Computed values

Formula; Symmetry; Theory; E_f [eV/atom]
Nb2BN; Cmcm; r2SCAN; -1.06
NdPd4As2; P42/mnm; r2SCAN; -0.81